Calculations on ZrSiO<sub>4</sub> in #14 (same cell size and shape as GeSiO<sub>4</sub>) with PBE0+D3(BJ) yield a calculated direct gap E<sub>g</sub>,dir of 6.543 eV.